[HSE06 on r²SCAN geometries] amorphous InGaZnO4 (cooled at 3 K/ps), Ga atom (bonded to 4 O; 2.80 Å from the defect) at interstitial H (charge -1; as a hydroxyl; nearest metals Zn at 2.3 Å, Ga at 2.3 Å, In at 2.5 Å, Ga at 2.8 Å and In at 2.8 Å) (remark: such values missed their lab check; a learned potential made the glass; it may ionize in a larger cell; metals trap two of the electrons, and in HSE06 such forms are almost never as stable as charge +1): ⁷¹Ga quadrupole coupling constant (C_Q) = 25.7 MHz